r²SCAN+U shifted to the HSE06 gap run on MoCd2LiF8 in Cmmm finished: refractive index in the long-wavelength limit = 1.56, optical dielectric constant = 2.44, refractive index n (λ = 589 nm) = 1.58, double refraction at long wavelengths = 0.034, optical anisotropy Δn (589 nm) = 0.036, V-number = 52
r²SCAN+rVV10 shifted to the HSE06 gap run on Rb2TeSe2 in Imm2 finished: refractive index in the long-wavelength limit = 2.74, optical dielectric constant = 7.51, refractive index n (λ = 589 nm) = 3.41, double refraction at long wavelengths = 1.239, optical anisotropy Δn (589 nm) = 2.046, direct optical absorption onset E_onset at 1 μm⁻¹ = 2.19 eV